compound & space group & case & theory & remark & result \\
\hline
AlB7N4P4 & Cm & sheet, 1 layer & r2SCAN+D3(BJ) & - & density of states within about 0.2 eV of the Fermi level 0.048 states/eV per atom \\
tetragonal AlGa3La & I4mm & - & HSE & - & density of states within about 0.2 eV of the Fermi level 0.297 states/eV per atom \\
tetragonal Cu8In & I4/mmm & - & TM & - & density of states within about 0.2 eV of the Fermi level 0.321 states/eV per atom \\
monoclinic GePd2Si & P21 & - & HSE & - & density of states within about 0.2 eV of the Fermi level 0.220 states/eV per atom \\
Mg3Y3IrPt2 & P-62m & (10-10) surface, 6.3 Å film & SG4 & doubtful & density of states within about 0.2 eV of the Fermi level 0.690 states/eV per atom \\
BaSr4Ca8 & C2/m & (010) surface, 8.5 Å film & HSE & - & density of states within about 0.2 eV of the Fermi level 0.950 states/eV per atom \\
tetragonal Co2IrRh & I-4m2 & (100) slab, 7.2 Å film & rev-vdW-DF2 & - & density of states within about 0.2 eV of the Fermi level 1.700 states/eV per atom; spin polarisation near the Fermi level -24.43 %; largest spin moment on one atom 1.756 μB \\
monoclinic Cu3Pd2Y2 & C2/m & (100) slab, 8.9 Å film & DFT-LDA & - & density of states within about 0.2 eV of the Fermi level 0.533 states/eV per atom \\